First-principles data

diamond cubic Si (space group Fd-3m), interstitial Li, charge +1, Td symmetry by HSE06 at r2SCAN's lattice => mean distance from Li to 4 Si neighbours (for the defect's Li, 64-site cell, one k-point) 2.437 Å